DFT results

LAK run on LuSiO [R-3m] (remark: doubtful) finished: effective mass of electrons = 0.29 m_e
DFT-LDA run on BaPbHgO2Cl2 [Cm], on the lattice of BaPbHgO2Br2 finished: effective mass of electrons = 0.81 m_e
rVV10 run on fcc Ar [Fm-3m], +0.8% biaxial strain in the (111) plane finished: effective mass of electrons = 0.54 m_e; vs lab value: unstrained Ar (solid, Fm-3m): electron mass 0.5 m_e (from Wannier series of Xe impurity, impurity exciton spectra)
LAK run on Cs2NbO3F [I4mm], on the lattice of Rb2NbO3F (remark: doubtful) finished: effective mass of electrons = 0.49 m_e